DFT results

## RhSi [Pnma], palladium diffusion by exchange with a vacancy, on Rh's site, paired with a vacancy of Rh, axes b < a < c
optB86b-vdW on r²SCAN geometries results
remark: not checked against measurements; an upper bound; activation energies built on it missed their lab check
migration barrier E_m (∥ [010]): 2.87 eV
upper-bound migration barrier for diffusion in the (001) plane: 2.92 eV
upper bound on the barrier to 3D long-range migration, E_m: 3.34 eV
highest transition-state energy among the impurity hops, referenced to the ground-state impurity–vacancy complex: 2.46 eV

## diffusion of the pair of substitutional Cl and a vacancy on N sites along the Σ3 (111)[1-10] symmetric tilt grain boundary in rock-salt TiN
RPBE results
remark: not checked against measurements
[11̄0] migration barrier: 2.88 eV
[112̄] migration barrier: 2.88 eV
migration barrier along the easiest direction, referenced to bulk: -0.44 eV
migration barrier in the easiest direction minus the bulk's, plus the segregation energy: -0.87 eV